Calculated properties

We ran PBEsol on Sr2NiAl in R3m and found that its K0 is 24 GPa.